Simulation summary

compound & space group & method & result \\
\hline
Ni2GaSeS2 & P1 & r2SCAN & E_form -0.52 eV per atom \\
C30H20Cl2 & P-1 & r²SCAN+rVV10 & electron effective mass along an axis tilted 4 degrees from [01−1] 1.6 m_e; mn* at 7° to the bc-plane normal 6.2 m_e; electron effective mass along an axis tilted 6 degrees from [011] 26 m_e \\